Simulation summary

We ran r2SCAN+rVV10 on BAsO4(100) [I-4] covered by KCl(100) [Fm-3m] and found that its interfacial work of separation is 0.168 J m⁻², its smallest cross-interface atomic separation is 2.77 angstrom and its interface dipole Δ is -0.129 eV. We ran r2SCAN+rVV10 on W5Si3(101) [I4/mcm] covered by Cr2AlC(0001) [P63/mmc], coincidence cell 2 and found that its interfacial work of separation is 5.60 J m⁻², its smallest cross-interface atomic separation is 2.40 angstrom and its work function of the film minus that of the substrate is 0.0495 eV. When Pm-3m TmMg(111) on Fm-3m Cu(111), fit 2 is calculated with r2SCAN+rVV10, the interfacial work of separation is 2.64 J m⁻², the smallest cross-interface atomic separation is 2.46 angstrom and the work function of the film minus that of the substrate is -2.05 eV. We ran r2SCAN+rVV10 on CaTe(100) [Fm-3m] covered by Ni3S2(10-11) [R32] (remark: this method failed a lab check: work of separation) and found that its interfacial work of separation is 0.627 J m⁻². We ran r2SCAN+rVV10 on R-3m CdCN2(01-12) on P42/mnm MgF2(101) and found that its interfacial work of separation is 0.504 J m⁻², its smallest cross-interface atomic separation is 2.28 angstrom and its interface dipole Δ is -0.659 eV. When La(0001) [P63/mmc] covered by ZrRh3(111) [Pm-3m] is calculated with r2SCAN+rVV10, the interfacial work of separation is 3.71 J m⁻², the smallest cross-interface atomic separation is 2.45 angstrom and the work function of the film minus that of the substrate is 1.03 eV. When Hf(0001) [P63/mmc] covered by In(101) [I4/mmm] is calculated with r2SCAN+rVV10, the interfacial work of separation is 2.74 J m⁻², the smallest cross-interface atomic separation is 3.08 angstrom and the work function of the film minus that of the substrate is -0.668 eV. When I4/mmm KrF2(101) on P63/mmc WSe2(0001), fit 2 is calculated with r2SCAN+rVV10, the interfacial work of separation is 0.235 J m⁻², the smallest cross-interface atomic separation is 2.94 angstrom and the interface dipole Δ is 0.849 eV.